the surface step Si$_3$H$_8$* → SiH$_3$SiH$_2$* + SiH$_3$* on Si-terminated C54-TiSi$_2$(111) with a preadsorbed I coverage of 5.9 nm⁻² (periodic surface cell of 1.36 square nanometres) was studied in rev-vdW-DF2 (remark: the layer has a lower arrangement that the search missed; the layer rearranges into a higher form than its reference, and a lower one may exist), where its d$_{TS}$(Si–Si) of the breaking bond equals 2.63 angstrom, its TS imaginary mode frequency with a frozen slab (absolute value) equals 84 1/cm, its q$_{Bader}$(ads) at the TS equals -0.31 e and its zero-point energy correction to the forward activation energy equals -0.04 eV.